Computed values

- cubic Laves phase TbAl$_{2}$: DFT (r2SCAN) E$_{f}$ -0.59 eV atom⁻¹
- LaPtP in P63/mmc: DFT (r2SCAN) E$_{f}$ -1.55 eV atom⁻¹